Simulation summary

diffusion Monte Carlo on cohesion (with LDA's fixed nodes, against r2SCAN+rVV10) predicts that B<sub>6</sub>As (space group No. 63) has a DMC correction to E<sub>coh</sub> of -0.25 eV per atom.